diamond cubic elemental silicon (space group Fd-3m), Co_i defect, q = +1, spin state 2S = 2 by HSE → on-site force constant of Co (in any direction) 5.0 eV/Å²